DFT results

GGA-PBEsol gives an ultrathin sheet of VReS₄ a mean nearest-neighbour distance of 2.333 Å, a thickness t measured between outermost atomic centres of 3.049 Å, a unit-cell parameter a of 3.084 Å, a lattice parameter b of 5.355 Å and an avg. NN distance at the V site (6 neighbors) of 2.331 Å.
GGA-PBEsol gives tetragonal Li₃SbO₄ in No. 139 (+2.4% biaxial strain in the (001) plane, other dimensions held) a mean nearest-neighbour distance of 2.043 Å, a shortest Sb–X distance (X in the first shell) of 1.910 Å and a first-shell Sb bond distance (max.) of 2.118 Å.
GGA-PBEsol predicts that tetragonal In₂GaAs₃ in No. 119 (+2.4% biaxial strain in the (001) plane, other dimensions held) has a mean nearest-neighbour distance of 2.598 Å, a shortest Ga–X distance (X in the first shell) of 2.538 Å and a first-shell Ga bond distance (max.) of 2.538 Å.
GGA-PBEsol gives trigonal PbGaGeH in No. 156 (remark: doubtful) a mean nearest-neighbour distance of 2.133 Å.